orthorhombic intermetallic TiTaAl$_4$(010) surface (space group Amm2) (7.8 Å thick film) was studied in GGA-PBEsol, where its nearest-neighbor distance averaged over all atoms equals 2.732 Å, its geometric slab thickness excluding atomic radii equals 6.167 Å and its shortest interatomic distance equals 2.673 Å.

Within GGA-PBEsol, trigonal GeSi$_2$C$_2$Sn(11-20) surface (space group P3m1) (3.5 Å thick film) is found to have a nearest-neighbor distance averaged over all atoms of 1.922 Å, a geometric slab thickness excluding atomic radii of 3.139 Å and a shortest interatomic distance of 1.769 Å.

A two-dimensional (2D) nanosheet of β-gallium(II) sulfide (space group P6$_3$/mmc) (4-layer-thick film) was studied in r2SCAN+D3(BJ), where its nearest-neighbor distance averaged over all atoms equals 2.326 Å, its thickness between the outermost atoms equals 27.98 Å and its average interlayer spacing equals 7.797 Å.

Within PBE+D3(BJ), a two-dimensional (2D) nanosheet of trigonal WSSe (space group P-3m1) (4-layer-thick film) is found to have a nearest-neighbor distance averaged over all atoms of 2.453 Å, a thickness between the outermost atoms of 21.95 Å and an average interlayer spacing of 6.208 Å.

The (110) facet of cubic lead germanide (PbGe) (space group F-43m) (11.4 Å thick film) was studied in GGA-PBE, where its nearest-neighbor distance averaged over all atoms equals 2.785 Å, its geometric slab thickness excluding atomic radii equals 9.806 Å and its shortest interatomic distance equals 2.758 Å.

hexagonal niobium diboride(10-11) surface (16.6 Å thick film) was studied in r²SCAN, where its nearest-neighbor distance averaged over all atoms equals 1.978 Å, its geometric slab thickness excluding atomic radii equals 15.20 Å and its shortest interatomic distance equals 1.701 Å.

Within PBE+D3(BJ), a two-dimensional (2D) nanosheet of monoclinic tungsten molybdenum oxide (WMoO$_4$) (space group Cm) (2-layer-thick film) is found to have a nearest-neighbor distance averaged over all atoms of 2.030 Å, a thickness between the outermost atoms of 7.482 Å and an average interlayer spacing of 5.019 Å.

Within GGA-PBE, hexagonal WSiC$_2$(10-10) surface (space group P6$_3$mc) (10.8 Å thick film) is found to have a nearest-neighbor distance averaged over all atoms of 1.900 Å, a geometric slab thickness excluding atomic radii of 10.12 Å and a shortest interatomic distance of 1.810 Å.

The (10-10) facet of trigonal tungsten molybdenum silicide (WMoSi$_2$) (space group P-3m1) (10.7 Å thick film) was studied in GGA-PBEsol, where its nearest-neighbor distance averaged over all atoms equals 2.467 Å, its geometric slab thickness excluding atomic radii equals 9.741 Å and its shortest interatomic distance equals 2.439 Å.

Within GGA-PBEsol, the (010) surface of Ti2PtNiSi2 (space group P21/m) (3.7 Å film) is found to have a nearest-neighbor distance averaged over all atoms of 2.394 Å, a geometric slab thickness excluding atomic radii of 2.435 Å and a shortest interatomic distance of 2.275 Å.

Within GGA-PBE, rhombohedral Cd$_2$STe(11-20) surface (space group R3m) (8.9 Å thick film) is found to have a nearest-neighbor distance averaged over all atoms of 2.598 Å, a geometric slab thickness excluding atomic radii of 7.634 Å and a shortest interatomic distance of 2.505 Å.

Within GGA-PBE, half-Heusler TiPtGe(110) surface (8.5 Å thick film) is found to have a nearest-neighbor distance averaged over all atoms of 2.530 Å, a geometric slab thickness excluding atomic radii of 6.608 Å and a shortest interatomic distance of 2.485 Å.

The (001) facet of cubic magnesium fluoride (MgF$_2$) (space group Pa-3) (9.9 Å thick film) was studied in r²SCAN, where its nearest-neighbor distance averaged over all atoms equals 1.953 Å, its geometric slab thickness excluding atomic radii equals 8.865 Å and its shortest interatomic distance equals 1.883 Å.

Within GGA-PBE, the (010) surface of Zr2CoP (space group P21/m) (3.6 Å film) is found to have a nearest-neighbor distance averaged over all atoms of 2.372 Å, a geometric slab thickness excluding atomic radii of 1.893 Å and a shortest interatomic distance of 2.326 Å.

The (010) facet of orthorhombic cadmium zinc oxide (CdZn$_2$O$_3$) (space group Imm2) (20.0 Å thick film) was studied in GGA-PBEsol, where its nearest-neighbor distance averaged over all atoms equals 1.984 Å, its geometric slab thickness excluding atomic radii equals 18.70 Å and its shortest interatomic distance equals 1.858 Å.

monoclinic intermetallic AuAl(010) surface (space group P2$_1$/m) (5.2 Å thick film) was studied in GGA-PBE, where its nearest-neighbor distance averaged over all atoms equals 2.552 Å, its geometric slab thickness excluding atomic radii equals 3.312 Å and its shortest interatomic distance equals 2.532 Å.

The (010) surface of SnGe2Se3 (space group Cm) (6.0 Å film) was studied in GGA-PBEsol, where its nearest-neighbor distance averaged over all atoms equals 2.528 Å, its geometric slab thickness excluding atomic radii equals 4.223 Å and its shortest interatomic distance equals 2.345 Å.

A (110) thin film of molybdenum nickel silicide (MoNiSi) (about 10 Å thick, orientation given in the ordered crystal's axes, with vanadium in place of the outermost molybdenum) was studied in GGA-PBE, where its nearest-neighbor distance averaged over all atoms equals 2.369 Å, its thickness between the outermost atoms equals 7.893 Å and its substituent–host nearest-neighbor distance in the film equals 2.409 Å.

Within GGA-PBEsol, the (010) surface of InAl2P3 (space group Imm2) (17.8 Å film) is found to have a nearest-neighbor distance averaged over all atoms of 2.383 Å, a geometric slab thickness excluding atomic radii of 16.45 Å and a shortest interatomic distance of 2.334 Å.

Within PBE+D3(BJ), a two-dimensional (2D) nanosheet of 3R-molybdenum disulfide (4-layer-thick film) is found to have a nearest-neighbor distance averaged over all atoms of 2.400 Å, a thickness between the outermost atoms of 21.17 Å and an average interlayer spacing of 6.013 Å.

Within LDA, the (11-20) facet of hexagonal molybdenum mononitride (MoN) (space group P6$_3$/mmc) (7.1 Å thick film) is found to have a nearest-neighbor distance averaged over all atoms of 2.078 Å, a geometric slab thickness excluding atomic radii of 5.506 Å and a shortest interatomic distance of 2.022 Å.

Within GGA-PBE, tetragonal MoGeSi(100) surface (space group I4mm) (8.2 Å thick film) is found to have a nearest-neighbor distance averaged over all atoms of 2.600 Å, a geometric slab thickness excluding atomic radii of 6.693 Å and a shortest interatomic distance of 2.536 Å.

Within GGA-PBEsol, the (10-10) surface of ZnNiTe2 (space group P-3m1) (14.6 Å film) is found to have a nearest-neighbor distance averaged over all atoms of 2.629 Å, a geometric slab thickness excluding atomic radii of 13.43 Å and a shortest interatomic distance of 2.593 Å.

A two-dimensional (2D) nanosheet of hexagonal NbOSe (space group P6$_3$mc) (1 monolayer) was studied in PBE+D3(BJ), where its nearest-neighbor distance averaged over all atoms equals 2.261 Å, its thickness between the outermost atoms equals 2.818 Å and its lattice parameter along the a axis equals 3.194 Å.

Within GGA-PBE, the (111) facet of palladium (Pd) (15.9 Å thick film) is found to have a nearest-neighbor distance averaged over all atoms of 2.783 Å, a geometric slab thickness excluding atomic radii of 13.65 Å and a shortest interatomic distance of 2.781 Å.

Within GGA-PBEsol, rhombohedral SnGeSTe(11-20) surface (space group R3m) (4.1 Å thick film) is found to have a nearest-neighbor distance averaged over all atoms of 2.559 Å, a geometric slab thickness excluding atomic radii of 2.034 Å and a shortest interatomic distance of 2.412 Å.

orthorhombic perovskite barium zirconium sulfide(100) surface (3.5 Å thick film) was studied in r²SCAN, where its nearest-neighbor distance averaged over all atoms equals 2.581 Å, its geometric slab thickness excluding atomic radii equals 2.201 Å and its shortest interatomic distance equals 2.414 Å.

Within GGA-PBEsol, tetragonal intermetallic MnFePdNi(110) surface (space group P4mm) (5.7 Å thick film) is found to have a nearest-neighbor distance averaged over all atoms of 2.468 Å, a geometric slab thickness excluding atomic radii of 4.161 Å and a shortest interatomic distance of 2.383 Å.

The (11-20) surface of MgBi (space group P-6m2) (5.5 Å film) was studied in GGA-PBEsol, where its nearest-neighbor distance averaged over all atoms equals 3.012 Å, its geometric slab thickness excluding atomic radii equals 3.142 Å and its shortest interatomic distance equals 2.989 Å.

Within GGA-PBE, a (001) thin film of lanthanum monoselenide (LaSe) (ca. 9 Å thick, outermost lanthanum exchanged for manganese) is found to have a nearest-neighbor distance averaged over all atoms of 2.794 Å, a thickness between the outermost atoms of 5.933 Å and a substituent–host nearest-neighbor distance in the film of 2.621 Å.

The (010) facet of monoclinic HZO (HfZrO$_4$) (space group P2$_1$/m) (7.1 Å thick film) was studied in GGA-PBEsol, where its nearest-neighbor distance averaged over all atoms equals 2.008 Å, its geometric slab thickness excluding atomic radii equals 5.666 Å and its shortest interatomic distance equals 1.989 Å.

Within GGA-PBEsol, a (001) thin film of intermetallic PdAu (roughly 12 Å in thickness, a {111} face of the cubic parent, outermost palladium substituted with silver) is found to have a nearest-neighbor distance averaged over all atoms of 2.792 Å, a thickness between the outermost atoms of 9.390 Å and a substituent–host nearest-neighbor distance in the film of 2.798 Å.